Computed values

Within PBEsol, a single O adatom on Ir(110) is found to have a d$_{min}$(adatom–Ir) at the saddle point of the lowest-energy hopping path of 1.74 Å, a transition-state height above the clean surface's topmost atom, for the lowest-barrier hop of 1.82 Å, a net Bader charge at the saddle point of the lowest-energy hopping path of -0.63 e and a magnitude of the adatom's Hirshfeld magnetic moment (spin only) at the easiest hop's transition state of 0.00 μB.